Simulation summary

Formula  Space group  Case  Functional  Remark  Result
ZrSi2O6  C2/c  (110) surface  band alignment (HSE06, as a correction to r2SCAN)  about 1.4 eV less on a face of like energy  HSE06 CBO vs. InP 2.80 eV
Nd3FeO6  Cmc21  (110) surface  band alignment (HSE06, as a correction to r2SCAN)  4f levels left out  HSE06 CBO vs. InP 2.91 eV; hole barrier height Φ$_h$ from InP (HSE06) 0.01 eV; HSE06 limiting barrier height from InP at the most stable surface 0.01 eV
monoclinic silver bismuth tungstate (AgBiW$_2$O$_8$)  C2/m  (110) surface plane  band alignment (HSE06, as a correction to r2SCAN)  about 1.0 eV more on a face of like energy  HSE06 CBO vs. InP 0.81 eV
tetragonal barium tungstate  -  (001) surface plane  band alignment (HSE06, as a correction to r2SCAN)  -  HSE06 CBO vs. InP 2.51 eV; hole barrier height Φ$_h$ from InP (HSE06) 2.55 eV; HSE06 limiting barrier height from InP at the most stable surface 2.51 eV